First-principles data

[DFT (r2SCAN)] K2SrSnI6 (R3): cell volume per atom = 47.7 A^3/atom
[DFT (PBE)] AgK (Pm-3m): cell volume per atom = 35.1 A^3/atom